Calculated properties

Within HSE06 ΔSCF on r²SCAN geometries, a Ga atom (with a share of the trapped electrons; neighbours O at 1.89, 1.90 and 2.03 Å; nearest metal In at 2.71 Å; 2.91 Å from the defect) at an O vacancy holding one H (charge -1; as H on metal; the missing O was bonded to 2 Ga and 1 Zn; nearest metals Zn at 1.7 Å, Ga at 1.7 Å, Ga at 2.9 Å, Ga at 3.5 Å and In at 3.8 Å) in amorphous InGaZnO4 of low density (4.75 g/cm³) (remark: not checked against measurements; a learned potential made the glass; metals trap two of the electrons, and in HSE06 such forms are almost never as stable as charge +1; without the cell's charged background, about 0.2 eV higher per unit of positive charge) is found to have a XPS chemical shift ΔE<sub>b</sub> of the Ga 2p level relative to its mean in the defect-free film of -0.70 eV.